NiAuPb2 (space group P-3m1), -3.6% biaxial strain in the (10-10) plane, other dimensions held | N12-SX | average DOS within approximately ±0.2 eV of the Fermi level 0.361 states/eV per atom | average band velocity magnitude at EF 10.57 10⁵ m/s
Ga6AlAsSb6 (space group Imm2, orthorhombic), uniaxial [100] strain of -0.5% | DFT (PBEsol) (remark: without LO-TO splitting) | highest Γ-point phonon frequency 322 1/cm